{"formula": "ordered BaTe0.25S0.75", "sg": "Cmmm, no. 65", "case": "at 300 kelvin", "xc": "r²SCAN+rVV10", "lattice thermal conductivity [W/(m K)]": 2.9, "isotopically pure lattice thermal conductivity [W/(m K)]": 2.9, "lattice thermal conductivity in 100 nm grains [W/(m K)]": 1.7, "lattice thermal diffusivity [mm²/s]": 2.5, "isochoric heat capacity [MJ/(m³ K)]": 1.14, "heat capacity weighted anharmonic linewidth percent of frequency": 3.4}
{"formula": "neodymium aluminum borate (NdAl3(BO3)4)", "sg": "R32, no. 155", "xc": "r2SCAN meta-GGA", "volume [Å³/atom]": 9.2}
{"formula": "In2HgCu2S5", "sg": "Cm, no. 8", "case": "at 300 kelvin", "xc": "r2SCAN meta-GGA", "cubic forces at classical thermal displacements percent of harmonic": 23, "four phonon percent of heat carrying phonons scattering": 31, "tunnelling percent of conductivity": 8}
{"formula": "Bi2MgSr2", "sg": "Cmc2_1, no. 36", "xc": "r2SCAN meta-GGA", "powder d [pm/V]": 18.7, "largest d with pump and harmonic polarised alike [pm/V]": 31.6, "Miller ratio [pm/V]": 0.026}